First-principles data

| Formula | System | Functional | Calculated lowest direct band-gap energy E_dir [eV] |
|---|---|---|---|
| GeHf₂O₆Sn | freestanding sheet, +0.5% in-plane biaxial strain | PBE0@PBE | 5.413 |